Computed values

1. β-Si$_3$N$_4$, H at an interstitial site (H$_{\mathrm{i}}$), charge -1, atom: N with 3 Si at 1.68 to 1.74 Å, 2.1 Å from the defect: r2SCAN ΔSCF (remark: such values missed their lab check) core-level N 1s binding-energy shift (relative to the same site in the perfect crystal) -1.23 eV, core-level N 1s binding-energy shift (relative to the mean over N's sites in the perfect crystal) -1.13 eV, initial-state part of the N 1s shift (relative to the same site in the perfect crystal) -1.17 eV, final-state (screening) part of the N 1s shift (relative to the same site in the perfect crystal) -0.06 eV
2. amorphous SiO$_2$ with a surface Si-CH$_3$ density of 4.1 nm⁻², N atom (in a molecule with no bond to the surface; bonded to 2 H and C; donating an H bond to O) of intact adsorbed (3-aminopropyl)triethoxysilane, adsorption density 0.69 nm⁻²: r2SCAN ΔSCF on r2SCAN+rVV10 geometries (remark: not checked against measurements; one small patch, and a learned potential made the glass) core-level N 1s binding-energy shift (relative to N bonded to 2 H and C in gaseous APTES) -1.21 eV, initial-state part of the N 1s shift (relative to N bonded to 2 H and C in gaseous APTES) -0.31 eV, final-state (screening) part of the N 1s shift (relative to N bonded to 2 H and C in gaseous APTES) -0.90 eV